DFT results

We ran DFT (PBE) on Ge3C (P63mc, #186) and found that its unit-cell parameter a is 3.657 Å, its cell parameter along the c axis is 12.32 Å, its D_calc is 5.353 g cm⁻³, its average nearest-neighbor distance is 2.145 Å and its shortest nearest-neighbor distance is 2.012 Å. We ran DFT (PBEsol) on the (010) surface of Si2CGe (Cm) (3.5 Å film) and found that its E_vac − E_VBM is 4.94 eV.